When CaMg₂P₂ [#164] is calculated with r2SCAN+rVV10, the calculated energy gap is 1.73 eV. When K₄GeSe₄ [#62] is calculated with TASK, the calculated energy gap is 3.22 eV. Experimentally, K4GeSe4 (cubic) has a band gap of 2.46 eV.